Simulation summary

r2SCAN+U run on FeO6RuSr2 (Fm-3m) finished: density ρ = 5.87 g/cm^3
r2SCAN run on Sc3MgCo8 (R3m) finished: density ρ = 6.42 g/cm^3
r2SCAN run on In2RhSc3 (Cmmm) finished: density ρ = 6.32 g/cm^3
r2SCAN run on In5Y (Cmmm) (remark: elastically unstable) finished: density ρ = 7.30 g/cm^3